formula & space group & case & method & magnetization M [Bohr magnetons per atom] & lab value \\
\hline
PbRuO3 & Pm-3m, no. 221 & pressure: 5 GPa & HSE & 0.40 & - \\
TiTaNbCo9 & Amm2, no. 38 & - & TPSS & 0.49 & - \\
NiCu & Pm-3m, no. 221 & - & revPBE & 0.11 & - \\
η-diiron carbide & - & (100) plane strained biaxially by +3% & LDA & 1.13 & unstrained Fe2C (ε): saturation moment per atom 1.15 μB \\